First-principles data

Within HSE06 ΔSCF on r2SCAN+rVV10 geometries, an Al atom (bonded to 2 C and Cl, and to 3 O of the surface) of intact adsorbed AlMe2Cl on pristine α-Al2O3(0001) (adsorbed at a surface density of 0.73 × 10¹⁴ per cm²) (remark: not checked against measurements) is found to have an Al 2p3/2 core-electron binding energy shift (ΔCEBE) relative to Al attached to 2 C and Cl in an isolated (CH3)2AlCl molecule of -0.42 eV.